Computed values

Crystal; Space group; Method; Result
orthorhombic CoNi14Ga; Amm2, no. 38; r2SCAN; "average net Bader charge per Co atom 0.12 e; average net Bader charge per Ni atom -0.04 e; average net Bader charge per Ga atom 0.41 e"
triclinic C6H20N6O8Pt; P-1, no. 2; r²SCAN+rVV10; "average net Bader charge per Pt atom 0.79 e; average net Bader charge per C atom 0.20 e; average net Bader charge per O atom -0.63 e; average net Bader charge per N atom -0.31 e; average net Bader charge per H atom 0.24 e"
tetragonal Ca5Ni2As; I4/mcm, no. 140; r2SCAN; density of electronic states at εF 0.36 per eV per atom
tetragonal Ni9CuSb2; P4/mmm, no. 123; r2SCAN; "(ρλ)_max (worst transport axis) 42.8 ×10⁻¹⁶ Ω m²; transport spin polarization 3 %"